DFT results

Al(CH₃)₂Cl(ads) on (Al,Rh)-terminated RhAl(110) (Rh precoverage = 15.8 atoms/nm²) (A = 1.01 nm²) was studied in rev-vdW-DF2 (remark: an adsorbed state may be short-lived; it may split as it lands), where its shortest bond from adsorbate Al to surface Rh equals 2.44 Å, its shortest bond from adsorbate C to surface Rh equals 2.12 Å, its shortest bond from adsorbate Cl to surface Rh equals 2.50 Å, its longest Al-C bond length within the adsorbate equals 2.42 Å and its Al-Cl bond length within the adsorbate equals 2.48 Å.